Simulation summary

Calculations on Mg2NiRh (space group P4/mmm) with DFT-r2SCAN yield a reflectance (λ = 450 nm) of 53 %, a reflectance (λ = 550 nm) of 62 %, a reflectance (λ = 633 nm) of 64 % and a reflectance (λ = 650 nm) of 64 %.
Calculations on ScRuRhSi (space group F$\bar{4}$3m) with DFT-r2SCAN yield a reflectance (λ = 450 nm) of 40 %, a reflectance (λ = 550 nm) of 51 %, a reflectance (λ = 633 nm) of 51 % and a reflectance (λ = 650 nm) of 51 %.
Calculations on HfNi4Ga (space group F-43m) with DFT-r2SCAN yield a reflectance (λ = 450 nm) of 54 %, a reflectance (λ = 550 nm) of 51 %, a reflectance (λ = 633 nm) of 53 % and a reflectance (λ = 650 nm) of 53 %.
With DFT-r2SCAN, we obtain for Sr2Zn3In (space group Cm) a reflectance (λ = 450 nm) of 52 %, a reflectance (λ = 550 nm) of 63 %, a reflectance (λ = 633 nm) of 65 % and a reflectance (λ = 650 nm) of 65 %.